First-principles data

OFR2 run on OsCl2F6 (space group R-3) (remark: doubtful: it includes the strain energy of another functional's geometry) finished: formation enthalpy = -1.29 eV per atom